Calculated properties

According to PET-OMat-S (machine-learned potential), KSbTe2 in R3m has an incompressibility of 25 GPa.
At the rVV10 level, CdSnS2 in P63mc shows an incompressibility of 37 GPa.
At the HISS level, F6KRhSr in P312 shows an incompressibility of 55 GPa.
According to MACE-MPA-0 (machine-learned potential), CaIrLa in I4mm has an incompressibility of 36 GPa.
At the PET-OMAD-S (machine-learned potential) level, Al3Ru in Pm-3n shows an incompressibility of 144 GPa.
At the PBEsol level, hafnium monosilicide (HfSi) in Fm-3m shows an incompressibility of 128 GPa.
At the PBEsol level, BGa3N2P2 in P-4m2 shows an incompressibility of 146 GPa.
According to HSE06, C2GaNiTi4 in P-6m2 has an incompressibility of 170 GPa.